Computed values

TaSn3S8 (space group P-3m1), neutral Sn vacancy (site 2 of 2), 36-atom cell by DFT-LDA → DOS within ~0.4 eV of E_F 0.502 states/eV per atom
Ti5Se4 (space group I4/m, no. 87), Se-site Cl, site fraction 1/12 by r2SCAN+SOC → DOS within ~0.4 eV of E_F 0.703 states/eV per atom
Ba2Pd6AuB (space group R-3m), Pt substituting for Pd, 1 in 24 by DFT (PBEsol) → DOS within ~0.4 eV of E_F 0.273 states/eV per atom
BaPd6Sb4 (space group P-6m2), neutral Sb vacancy (6-fold site), 33-atom cell by HSE12 → DOS within ~0.4 eV of E_F 0.350 states/eV per atom
B2 CoFe (space group Pm-3m, no. 221) by optPBE-vdW → DOS within ~0.4 eV of E_F 0.922 states/eV per atom, spin polarization near E_F -67.59 %, largest on-site spin moment 2.724 μ_B [measured: ordered moment 3.05 μB (ordered CsCl type, for Fe, approximate)]
PdAu3 (space group P63/mmc), Co substituting for Pd, 1 in 6 by r2SCAN+rVV10 → DOS within ~0.4 eV of E_F 0.336 states/eV per atom, spin polarization near E_F -8.48 %, total spin moment m_s of the cell 2.14 μ_B, largest on-site spin moment 2.085 μ_B
ordered NbWS3.5Se0.5 (space group P1, no. 1), neutral Se-on-W antisite defect (next to 5 S and 1 Se), cell size N_atoms = 24 by rVV10 → DOS within ~0.4 eV of E_F 0.387 states/eV per atom
FeNi6Zn (space group P4/mmm) by DFT (PBEsol) → DOS within ~0.4 eV of E_F 0.913 states/eV per atom, spin polarization near E_F -37.46 %, largest on-site spin moment 2.736 μ_B
W2Ru3Ir3 (space group Pm, no. 6) by r2SCAN meta-GGA → DOS within ~0.4 eV of E_F 0.502 states/eV per atom
Pt2Cu3 (space group Pm, no. 6), neutral Cu-on-Pt antisite defect (site 1 of 4), cell size N_atoms = 30 by HSE06 hybrid DFT → DOS within ~0.4 eV of E_F 0.326 states/eV per atom
MgScNiCu (space group F-43m), Zr substituting for Sc, 1 in 8 by r2SCAN+rVV10 → DOS within ~0.4 eV of E_F 0.627 states/eV per atom
LaRu2GeP (space group I4mm, no. 107), neutral Ge-on-Ru antisite defect, cell size N_atoms = 25 by r2SCAN-L → DOS within ~0.4 eV of E_F 0.510 states/eV per atom